Computed values

At the optB88-vdW//rev-vdW-DF2 level, SiH4 adsorbed on Si-terminated CoSi2(111) precovered with 3.4 (EtCp) per nm² (periodic surface cell of 1.49 square nanometres) (remark: the same calculation in rev-vdW-DF2 missed its lab check on clean surfaces; the layer has a lower arrangement that the search missed) shows an adsorption energy E_ads (negative = bound) of -0.34 eV.

At the TASK level, N substituting for O near the SiO2/Al0.25Ga0.75N interfaces on both polar faces (at 2.1 Å from interface 2 into amorphous SiO2 (Al0.25Ga0.75N (000-1), N face, against SiO2), site bonded to 1 Ga plus 1 Si) (remark: one site in one model; shallow levels aren't counted) shows a thermodynamically stable charge state for EF at the Al0.25Ga0.75N valence band maximum of 2 e and a stable defect charge state at EF = EC of Al0.25Ga0.75N of -1 e.

According to harmonic transition-state theory on RPBE//rev-vdW-DF2, Mo(N(CH3)2)4* → Mo(CH3NCH2)(N(CH3)2)3* + H* on Mo(321) with 5.4 CH3 nm⁻² preadsorbed (periodic surface cell of 1.67 square nanometres) (remark: the layer rearranges into a higher form than its reference, and a lower one may exist; the search may have missed a lower arrangement of the layer; may be too fast, as any rise to the separated fragments isn't counted; the reactant is unbound in this method, so this means little) has a log10 k_fwd (s⁻¹) at 200 °C of 8.5, a log10 k_fwd (s⁻¹) at 300 °C of 9.4 and a log10 k_fwd (s⁻¹) at 400 °C of 10.0.

According to HSE06 hybrid DFT, Be on Si's site in diamond cubic Si (space group Fd-3m) (charge -1, spin 1/2, about Cs symmetry, nucleus: Si with 4 Si at 2.36 to 2.37 Å, 3.91 Å from the atom with the most spin) (remark: probably depends on the cell's size) has a Voronoi spin population of the atom of 0.025 electrons, a l = 0 projected spin population in the atom's PAW sphere of 0.001 electrons, a p-orbital spin population in the atom's PAW sphere of 0.012 electrons and a Nd↑ − Nd↓ in the atom's PAW sphere of 0.001 electrons.

According to PBEsol on HSE06 geometries, Co on Mg's site in MgO (space group Fm-3m) (charge +2, spin 1/2, about D3d symmetry, nucleus: O with 6 Mg at 2.09 to 2.12 Å, 3.62 Å from the atom with the most spin, mean of 2 alike) (remark: a mean over unlike nuclei or directions; another electronic state than HSE06's) has a ¹⁷O A_iso of -0.15 MHz, an A_dip(¹⁷O) (A∥ = A_iso + 2A_dip) of -0.31 MHz, a ¹⁷O quadrupole coupling constant of 0.00 MHz and a Voronoi spin population of the atom of 0.003 electrons.

At the rev-vdW-DF2 level, the transition state for diffusion of Cl into the Al-terminated Al3Ta(110) surface (1.4 Cl atoms/nm², between its most stable site on the surface and that 2.15 to 5 Å deep) (remark: the saddle leads to a state with a displaced host atom) shows a height h of Cl above the top atoms of the bare surface of -3.08 Å, a nearest-neighbor Cl–Al distance of 2.26 Å, a nearest-neighbor Cl–Ta distance of 2.34 Å and a Cl Bader charge of -1.29 e.

According to PBEsol on r2SCAN+rVV10 geometries, a polar orthorhombic Hf0.5Zr0.5O2(111) thin film (space group Pca2_1) with iridium (111) top and bottom electrodes shorted together (6 cation planes thick, ordered alloy, fcc Ir strained to fit the film, abrupt single-domain model, polarization counted from cubic fluorite, with 1/2 O added and 1/2 H added for each outermost cation at its top interface, at the top electrode) (remark: the same calculation in r2SCAN+rVV10 missed its lab check; includes any change in the interface's bonding) has a change in electron Schottky barrier height on polarization reversal (P away from minus toward the electrode) of -0.31 eV.

According to HSE06 on r2SCAN geometries, an O atom (bonded to 2 In and 1 Ga; 2.61 Å from the defect) at an O vacancy holding two H (charge +2; as one H on metal and a hydroxyl; the missing O was bonded to 2 Ga; nearest metals Ga at 1.8 Å, Ga at 2.0 Å, Ga at 2.7 Å, In at 3.3 Å and In at 3.5 Å) in non-crystalline In-Ga oxide of metal composition In:Ga = 1:2 (remark: such values missed their lab check; a learned potential made the glass) has a ¹⁷O quadrupole coupling constant (C_Q) of 5.99 MHz.

According to r2SCAN+rVV10 with HSE06 band edges, a Rh_In center in indium antimonide (InSb) (remark: this method missed its lab check) has a stable dopant charge state q (the only one) of 0.00 e.

At the harmonic transition-state theory on rev-vdW-DF2 level, H2* → 2 H* on NH-precovered Ir(111) (7.8 NH/nm²) (periodic surface cell of 1.03 square nanometres) (remark: this method missed its lab check on clean surfaces' barriers; the layer rearranges into a lower form than its reference; the layer has a lower arrangement that the search missed; the barrier may be too high, as the path starts above the reactants' lowest state; counts from the reactant's rearranged layer; the top may be too high, as its layer is in a higher form than the reactant's; the saddle is mainly another motion than the bond's breaking) shows a log10 k_fwd (s⁻¹) at 200 °C of 6.1, a log10 k_fwd (s⁻¹) at 300 °C of 7.2 and a log10 k_fwd (s⁻¹) at 400 °C of 8.0.

According to r2SCAN meta-GGA, F occupying an off-center position inside the Si vacancy in nickel monosilicide (NiSi) (space group Pnma, no. 62) (MnP prototype, 96 atoms in the defect-free supercell) (remark: not checked against measurements) has a formation-energy difference E_f(off-centre F on vacant Ni site) − E_f(this configuration), Si-rich limit of 0.22 eV and a site preference energy relative to interstitial F, in the Si-rich limit of 0.85 eV.

At the r2SCAN+rVV10 with HSE06 band edges level, an O_As center in Al4Sb3As (space group P-43m, no. 215) (chemically ordered alloy) (remark: this method missed its lab check on levels) shows a zero-phonon line for hole capture in charge state -1 of 0.77 eV, a relaxation energy for hole capture in charge state -1 of 0.54 eV, a mean phonon energy Eph for capture of a hole by the -1 charge state of 13 meV, a lower bound on the HR factor for hole capture at charge -1 of 42.6 and a classical barrier height Eb for nonradiative h⁺ capture at q = -1 of 0.02 eV.

At the HISS level, Cl on O's site in amorphous In-Ga-Zn oxide (In:Ga:Zn = 2:3:1) (remark: a learned potential made the glass; not checked against measurements; the sites that gave a value needn't be typical) shows a standard deviation over sites of the Fermi level, counted upwards from the conduction band minimum, at which the ion takes two electrons and parts into a neutral O vacancy and a distant ion (charge +1) of 0.46 eV.

At the r2SCAN molecular dynamics level, one impact of a neutral 35 eV Ar atom on Si0.5Ge0.5(100)-(2×1), with one Cl on each dimer atom (incident along the normal, aimed at a point 0.1 Å from the highest Si atom, on a line that passes 0.64 Å from Cl 1.9 Å above the top and 0.10 Å from Si at the top, slab at 0 K) (remark: the slab is thin for this impact; one trajectory, not a mean) shows a residual kinetic energy of the retained atoms when the run ends at 464 fs of 7.92 eV, a potential-energy increase ΔEp in the final frame, at 464 fs of 12.56 eV and an energy lost to the surrounding solid (modeled as damping) by the end of the simulation at 464 fs of 12.86 eV.

According to transition-state theory with Eckart tunneling on ωB97M-V//ωB97X-D3(BJ), the gas-phase ligand exchange Rh(Me-amd)(CO)2 + SiH2Cl2 → RhCl(CO)2 + SiH2ClN(C(CH3)(NCH3))(CH3) (Me-amd: N,N'-dimethylacetamidinate) (remark: not checked against measurements; a lower saddle may exist) has a log10 k at 100 °C (high-pressure limit, k in cm³ molecule⁻¹ s⁻¹) of -19.2, a log10 k at 200 °C (high-pressure limit, k in cm³ molecule⁻¹ s⁻¹) of -18.6, a log10 k at 300 °C (high-pressure limit, k in cm³ molecule⁻¹ s⁻¹) of -18.2 and a log10 k at 400 °C (high-pressure limit, k in cm³ molecule⁻¹ s⁻¹) of -17.9.

At the r2SCAN+rVV10 level, polar orthorhombic ZrO2 (space group 29) with a cation-site Ti fraction of 12.5% (uniform switching through the tetragonal structure, (111) film, ε_biax = -2%, one quasirandom Zr28Ti4O64 cell) (remark: not checked against measurements; the tetragonal structure is distorted) shows a ferroelectric switching energy barrier of 28.0 meV per formula unit, an energy of the switched state referenced to the as-built state, dopants staying on the same sites of -2.2 meV per formula unit, a c-axis spontaneous polarization, half the polarization change on switching of 58.3 μC cm⁻² and an out-of-plane spontaneous polarisation of 34.8 μC cm⁻².

According to r2SCAN+rVV10, Ti(OiPr)4 adsorbed on W(110), with half a layer of O in threefold hollows (2×1) (coverage 0.59 per nm², intact) has a surface deformation energy of 0.74 eV, an adsorbate deformation energy of 1.58 eV, an interaction energy between the deformed adsorbate and the deformed surface of -4.80 eV and an adsorption energy contribution from nonlocal vdW correlation of -1.42 eV.

At the r2SCAN on HSE06 geometries level, Hf on In's site next to a vacancy of In in InGaZnO4 (space group P2/m) (Ga and Zn ordered in rows, charge -1, spin 1/2, on the In site with 6 O at a mean 2.19 Å and the In site with 6 O at a mean 2.19 Å, about C1 symmetry, nucleus: In with 6 O at 2.11 to 2.26 Å, 3.99 Å from the atom with the most spin) (remark: the sign means little, as η is near 1) shows a ¹¹⁵In nuclear quadrupole coupling constant of -125 MHz.

According to r2SCAN-D4/SMD//B3LYP-D4, zirconium–oxygen bond rupture by H2O2 in water, with the oxygen–oxygen bond preserved, for the Zr(OH)3–OSi(OH)3 cluster representing zirconium silicate (3 extra explicit H2O, [etchant] = 1 M, incoming ligand coordinates to the metal first) (remark: this method missed its lab check; includes the metal's uptake of water; the metal may hold too few waters; forms with a further bridge, which can be much lower, were left out) has a third-intermediate free energy relative to infinitely separated reactants (non-water ligand added to the metal, bond still intact, T = 25 °C) of -69.5 kJ mol⁻¹, a ΔG(TS4) vs. separated reactants (2 H transfers, 25 °C) of -38.1 kJ mol⁻¹, a ΔG(I4) relative to reactants at infinite separation, bond intact, new group other than water on the metal, 25 °C of -38.1 kJ mol⁻¹, a G(TS5, Zr–O cleavage) − G(separated reactants) at 25 °C of -21.3 kJ mol⁻¹ and a relative free energy of the product complex (PC) at 25 °C, with the sum of the isolated reactants set to zero of -39.0 kJ mol⁻¹.

According to r2SCAN meta-GGA, an O atom (bonded to 3 Ga; 3.08 Å from the defect) at interstitial H (charge +1; as a hydroxyl; nearest metals Ga at 2.5 Å, Ga at 2.5 Å, Ga at 2.8 Å, Zn at 3.1 Å and Zn at 3.3 Å) in non-crystalline Ga-Zn oxide of metal composition Ga:Zn = 5:1 (remark: such values missed their lab check; a learned potential made the glass) has a ¹⁷O quadrupole coupling constant (C_Q) of 5.14 MHz and an EFG asymmetry parameter η of 0.34.

At the DFT (PBEsol) level, polar orthorhombic (Pca21) Hf0.5Zr0.5O2 ((011) film at -2% biaxial strain, one quasi-random Hf16Zr16O64 cell, uniform polarization reversal through the tetragonal structure) (remark: not checked against measurements) shows a ferroelectric switching energy barrier of 53.2 meV per formula unit and a c-axis spontaneous polarization, half the polarization change on switching of 58.4 μC cm⁻².

At the ωB97M-V/SMD//B3LYP-D4 with no outer waters level, aqueous-phase [MoO(C2H4NO2)(OH)2(H2O)] (distorted octahedral, doublet, ligand bound by 1 amine N and 1 carboxyl O; ligand, in any protonation state: glycinate) shows a Mo–O(carboxyl) Wiberg bond index of 0.44, a Wiberg bond order of the Mo–N(amine) bond of 0.24, a Mo–oxo Wiberg bond index of 1.83, a lowest Mo–OH Wiberg bond index of 0.76, a maximum molybdenum–hydroxide bond order (Wiberg) of 0.79 and a WBI(Mo–OH₂) of 0.27.

According to optB86b-vdW, a bilayer of SnSSe (Se-Sn-S from the bottom) on SnSSe (S-Sn-Se from the bottom) sliding from AbC AcB to AbC BaC stacking (stacking listed bottom to top, anions in uppercase) (remark: not checked against measurements; sensitive to the choice of valence shells) has an energy per unit length of a shear soliton (FK model) of 0.759 eV/nm, a γDW (tensile, Frenkel-Kontorova) of 1.234 eV/nm and a domain wall width w_tensile (FK model) of 5.36 nm.

At the r2SCAN+rVV10 level, Hf0.5Zr0.5O2 (polar orthorhombic, No. 29) doped with Gd on 12.5% of cation sites and F on 6.25% of anion sites (0 GPa, Hf14Zr14Gd4O60F4 quasirandom supercell, single configuration) (remark: not checked against measurements) shows an a-axis lattice parameter of 5.291 Å, a b-axis lattice parameter of 5.091 Å and a cell parameter c of 5.129 Å.

According to PBE0-D3(BJ)/SMD//B3LYP-D4, the aqueous cleavage of the Si-O bond of Si(OH)3-OC(O)CH3 (a cluster model of deposited SiO2) by HF with H3O⁺ (3 further explicit waters, etchant at 1 mol/L, its parts already together, associative path) (remark: this method missed its lab check; the change with temperature is unreliable) has a log10(k_Eyring/s⁻¹) per bond at 80 °C with 1 mol/L pre-associated etchant of 4.0.

At the r2SCAN+rVV10 level, the band of the C-N stretch of N bonded to C and Mo (mixed with the rock of CH3 bonded to C; skeletal bend at C bonded to three C and N; the lower in wavenumber of 2 such; one mode per cell) at the reacting site after the step O-H* + Mo(NtBu)2(NMe2)2 → O-Mo(NtBu)2(NMe2)* + HNMe2 on low-cristobalite SiO2(101) (single-silanol coverage: 4.9 nm⁻²) (slab model with a cell area of 1.6 nm²) (remark: the product may have lower forms) shows an average length of the stretching bonds of 1.452 Å, a bond-parallel Cartesian force constant k∥ between the two bonded atoms of 14.4 eV/Å² and an assigned motion's contribution to the vibrational band of 31 %.

According to r2SCAN+rVV10//rev-vdW-DF2, Pt(PF3) adsorbed on silicon-terminated PtSi(011) (lattice axes b < a < c) with a precoverage of 12.7 Pt per nm² (periodic surface cell of 1.58 square nanometres) (remark: the same calculation in rev-vdW-DF2 missed its lab check on clean surfaces; the surface itself rearranges; the layer rearranges into a lower form than its reference; an adsorbed state may be short-lived; the layer is metastable) has a formation energy taking Pt(s), HF(g), PH3(g) and H2(g) as the reference states of -3.27 eV and an adsorption energy relative to that on the clean surface (positive = destabilized) of -0.06 eV.

According to PBE0-D3(BJ)/SMD//B3LYP-D4, the Si–O cleavage reaction Si(OSiH3)(CH3)2–OSiH3 + 2 HF in water (cluster model of low-k OSG) (with 3 extra waters treated explicitly, 1 mol L⁻¹ preassembled etchant, direct pathway involving no adduct) (remark: this method missed its lab check) has a ΔGRC relative to isolated reactants (T = 25 °C) of 28.5 kJ mol⁻¹, a G(TS) − G(separated reactants) for Si–F bond making, Si–O bond breaking and 5 H transfers at 25 °C of 82.9 kJ mol⁻¹ and a relative free energy of the product complex (PC) at 25 °C, with the sum of the isolated reactants set to zero of 23.9 kJ mol⁻¹.

At the PBEsol on r2SCAN geometries level, dissolved Ru in TaN (space group P-62m) (rich limits set by the pure elements or spontaneous vacancies, ignoring other compounds) (remark: not checked against measurements; may not be converged with the cell's size; this route is in doubt) shows an equilibrium activation energy for diffusion by the interstitial mechanism, relative to its most stable site (Ta-rich limit) of 6.69 eV and an equilibrium activation energy for diffusion by the interstitial mechanism, relative to its most stable site (N-rich limit) of 9.38 eV.

At the PBE0-D3(BJ)//ωB97X-D3(BJ) level, the pre-reaction complex of the gas-phase protolysis Ga(C2H5)2(NH2) + NH3 → Ga(C2H5)(NH2)2 + C2H6 (total electron spin 0) (remark: not checked against measurements) shows an enthalpy minus the summed enthalpies of the isolated reactants, all at 298 K of -58.8 kJ mol⁻¹.

At the r2SCAN on r2SCAN+rVV10 geometries level, a surface O atom (bonded to H and 2 Sn; level with the adsorbate-free surface's top heavy atom) beside reacted hexafluoroacetylacetone (enol) (split into C5HF6O2 (on Sn) and H (on O)) on bare SnO2 rutile (110) surface (areal coverage of 0.78 per square nanometer) (remark: other products may be lower) shows an O Bader charge (ground state) of -1.27 e and a final-state Bader charge of O, including the core-hole charge of -0.84 e.

At the HSE06 hybrid DFT level, the Y_Hf–Mg_Hf complex in monoclinic hafnium oxide (space group P2_1/c, no. 14) (energetically preferred configuration in each charge state) (remark: the pair may not be bound; its two charges lie on unlike sites or axes; not checked against measurements) shows an ε(-1/-3) − E_VBM at ΔV/V = -1.5% (hydrostatic) of 1.655 eV, an ε(-1/-3) − E_VBM at ΔV/V = +1.5% (hydrostatic) of 1.583 eV, a thermodynamic transition level ε(-1/-3) relative to the valence band maximum under -2% biaxial strain in the (001) plane of 1.731 eV, a thermodynamic transition level ε(-1/-3) relative to the valence band maximum under +2% biaxial strain in the (001) plane of 1.574 eV, an ε(-1/-3) − E_VBM under [100] uniaxial stress at -1% strain of 1.640 eV and an ε(-1/-3) − E_VBM under [100] uniaxial stress at +1% strain of 1.599 eV.